[r2SCAN meta-GGA] GaNi₂Ge₃ in C222₁: atomic volume = 14.5 Å^3/atom